monoclinic As2 C2 F12 N2 Te4 [P2₁/c, No. 14], at 0.5 GPa by r2SCAN+D3(BJ) => theoretical smallest direct gap 1.675 eV
monoclinic arsenic pentachloride [C2/m, No. 12] by evGW0@r2SCAN => theoretical smallest direct gap 3.427 eV
Cr3GaHfSe8 [R3m], spins 120° order by HSE06 hybrid DFT => theoretical smallest direct gap 1.024 eV, largest atomic spin magnetic moment 3.022 μ_B
trigonal Mg3 Se1 Te2 [P-3m1, No. 164] by HSE06 hybrid DFT => theoretical smallest direct gap 2.217 eV